[DFT (r2SCAN)] CdHg5STe5 in No. 8, V(Te)^0 defect (site 3 of 5), 36-site supercell: mean outward displacement of first-shell atoms from the defect site = -0.222 Å, maximum change in position of a host atom = 2.244 Å
[DFT (LDA)] Ir3B2 (010) in No. 43, thickness t = 12.0 Å: calculated E_g = 0.00 eV
[hybrid DFT (HSE06)] WSnS3Te (110) in No. 44, thickness t = 10.5 Å: calculated E_g = 0.00 eV
[optB88-vdW] ordered W0.2Mo0.8S2 in No. 8, sheet, 1-layer: calculated E_g = 1.62 eV [lab value: W0.2Mo0.8S2 (alloy): optical gap = 1.82 eV (direct, exfoliated monolayer, photoluminescence gap)]
[DFT-PBEsol] ZrTi6Sb6 in No. 191: C33 = 238.9 GPa, C44 = 70.50 GPa, Poisson's ratio (Voigt–Reuss–Hill average) = 0.223, aggregate compressional wave velocity V_P = 5.399 km/s, transverse acoustic velocity v_T in polycrystalline form = 3.223 km/s, θ_D^el = 395.9 K
[DFT (r2SCAN)] CrB-type YSi in Cmcm, La substituting for Y, 1 in 16: lattice constant a = 4.310 Å, unit-cell parameter b = 10.61 Å, c-axis lattice parameter = 3.850 Å, ⟨d_NN⟩ (dopant site, 7-fold coordination) = 3.080 Å, change in average atomic volume = 1.288 %
[DFT (r2SCAN)] WFePt2 in No. 139: mean density of states in a window of roughly ±0.2 eV centred on E_F = 0.687 states/eV per atom, average v_F = 3.611 10⁵ m/s, spin polarization around the Fermi energy = -25.35 %, maximum site-projected spin moment = 2.752 Bohr magnetons
[PBEsol+DMFT] ZrMo2VS8 in No. 44: largest long-lived d-shell local moment in the paramagnetic state = 0.769 Bohr magnetons, largest equal-time local magnetic moment of any d shell = 1.872 Bohr magnetons
[MS-B86bl] TaMoSe4 in No. 12: mean density of states in a window of roughly ±0.4 eV centred on E_F = 0.510 states/eV per atom
[BEEF-vdW] Ti2Co (001) in No. 139, thickness t = 9.5 Å: mean density of states in a window of roughly ±0.2 eV centred on E_F = 1.311 states/eV per atom, spin polarization around the Fermi energy = 8.42 %, maximum site-projected spin moment = 0.414 Bohr magnetons
[r²SCAN+rVV10] ZrVGe (001) in No. 139, thickness t = 21.6 Å: surface energy per unit area = 2.03 J/m^2
[DFT-PBEsol] CoAgCu5 (11-20) in No. 160, thickness t = 6.5 Å: spin polarization around the Fermi energy = -38.72 %, maximum site-projected spin moment = 1.785 Bohr magnetons
[HISS] bismuth oxysulfide (001) in No. 58, thickness t = 9.5 Å: IP = 5.39 eV
[hybrid DFT (HSE06)] MgHfZn (100) in No. 129, thickness t = 6.4 Å: E_vac − E_F = 3.44 eV
[PBEsol+DMFT] Pt5Ni4, (001) film, around 8 Å thick, {210} surface in the parent cubic setting, substitutional Au on the outermost Ni sites: largest long-lived d-shell local moment in the paramagnetic state = 0.392 Bohr magnetons, largest equal-time local magnetic moment of any d shell = 1.048 Bohr magnetons, mass enhancement factor = 1.361
[HISS] layered hexagonal MgMoN2, vanadium incorporated on the magnesium sublattice, on 1 of 8 sublattice sites: calculated widest band gap in the vicinity of the Fermi level = 1.285 eV, calculated energy of the lowest unoccupied state relative to the highest occupied state = 1.285 eV, net μ_spin per cell = 3 Bohr magnetons, maximum site-projected spin moment = 2.348 Bohr magnetons
[PBEsol+SOC] CaPdGa2Ge in No. 107 (remark: doubtful: it includes the strain energy of another functional's geometry): heat of formation = -0.63 eV/atom
[hybrid DFT (HSE06)] HfNi2Te3 in C2/m (remark: doubtful: it includes the strain energy of another functional's geometry): heat of formation = -0.53 eV/atom
[WC] Be17Ta2 in No. 166, Be(Ta)^0 defect, 38-site supercell: mean density of states in a window of roughly ±0.4 eV centred on E_F = 0.157 states/eV per atom
[vdW-DF3-opt2] Sr3AuIn3Ge2 in No. 189: calculated E_g = 0.00 eV
[PBEsol+D3(BJ)] Zn3S2Se in No. 186, Cd(Zn) defect (next to 3 S and 1 Se), on 1 of 24 sublattice sites (remark: doubtful: it includes the strain energy of another functional's geometry): substitution energy E_sub = 0.44 eV
[hybrid DFT (HSE06)] Sc3CoZn2 in P4/mmm, (110) surface, 6.8 Å film: calculated E_g = 0.00 eV
[DFT (r2SCAN)] Sr5As3 in No. 193, Ge(As) defect, on 1 of 12 sublattice sites: mean density of states in a window of roughly ±0.4 eV centred on E_F = 0.240 states/eV per atom
[DFT (LDA)] Rh3NiAl4 in No. 123: mean density of states in a window of roughly ±0.4 eV centred on E_F = 0.370 states/eV per atom